Calculated properties

clinopyroxene CaZnGe2O6 (C2/c) by r2SCAN+U, scaled to measurement → Mn²⁺ luminescence energy from r2SCAN+U 1.85 eV